First-principles data

| Crystal | Symmetry | System | Functional | Remark | Result |
|---|---|---|---|---|---|
| MoGeSi | I4mm, #107 | - | MACE-MPA-0 (machine-learned potential) | - | elastic stiffness c44 127.5 GPa |
| Ga₃AlN₄ | P3m1, #156 | - | DFT (PBE) | - | atomic volume 12 Å^3/atom |
| CsPbF₃ (cesium lead fluoride) | R3c, #161 | - | DFT (PBEsol) | - | ΔEf -2.5 eV/atom |
| Cs₂LiGaH₄F₂ | C2/m, #12 | uniaxial strain ∥ [001]: -2% | DFT-LDA | - | calculated band-gap energy 2.3 eV |
| ZrCl₄ (zirconium tetrachloride) | P2/c, #13 | uniaxial strain ∥ [100]: -2% | PBE+D3(BJ) | - | E(ε) − E(0) 0.611 meV/atom; stress along the uniaxial loading direction (positive for tension) -0.278 GPa |
| ScBiO2Te | I4mm | -3% biaxial strain in the (110) plane | r2SCAN0 | - | calculated direct gap Eg,dir 3.340 eV |
| Sr₃Cr₂Ge₂ | Pbcm, #57 | - | DFT (PBE) | - | atomic volume 28 Å^3/atom |
| WGeSiO₆ | P2, #3 | uniaxial strain ∥ [001]: -1.5% | DFT (PBE) | - | unit-cell edge length a 4.677 Å; unit-cell edge length b 6.468 Å; c 5.257 Å; crystal density 4.291 g cm⁻³; average distance from each atom to its closest neighbor 1.704 Å; minimum first-shell coordination distance d_min of Si 1.635 Å |
| In₂BP₂As | Imm2, #44 | - | DFT-LDA | - | ΔEf -0.1 eV/atom |
| Mn₃FePd₃Ni | Imm2, #44 | uniaxial strain ∥ [100]: +3% | PET-OMat-S (machine-learned potential) | not the ground state | E(ε) − E(0) 3.305 meV/atom; stress along the uniaxial loading direction (positive for tension) 2.459 GPa |
| ZrSiC₂ | P6₃mc, #186 | - | DFT (PBEsol) | doubtful | mean clamped-ion dielectric constant 14.60; mean long-wavelength refractive index 3.820 |
| NiAs | P63/mmc | on the lattice of MnAs | DFT (r2SCAN) | - | net spin moment 0.0 μB per atom |